Simulation summary

- cubic V(001) surface (Pm$\bar{3}$n), 6.5 Å film: PBEsol density of states within about 0.2 eV of the Fermi energy 1.606 states/eV per atom